First-principles data

| crystal | theory | remark | ΔE_r (each adsorbed species calculated separately) [eV] |
|---|---|---|---|
| the reaction CH2C(O)CHC(CH2)O* → CH2C(O)CHC(CH)O* + H* on Rh(211) | r²SCAN+rVV10//rev-vdW-DF2 | not checked against measurements; the slab's lower magnetic state isn't used | -0.18 |
| cyclo[C(CHCH)CCCHCHCH]* → cyclo[C(CHC)CCCHCHCH]* + H* on Mo(321) | optB88-vdW//rev-vdW-DF2 | not checked against measurements | -0.52 |
| the reaction AlH3Cl* + WO2Cl* → WHO2Cl* + AlH2Cl* on W(110) | rev-vdW-DF2 | this method puts whole depositions too far uphill | 0.23 |
| scission of surface-bound RuH(PF2)2(PF3)2 into surface-bound RuH(PF2)2(PF3) and PF3 on Ru(0001) | optB88-vdW//rev-vdW-DF2 | this method puts whole depositions too far uphill; a bond is so stretched that an adsorbate may be little more than its pieces | -0.32 |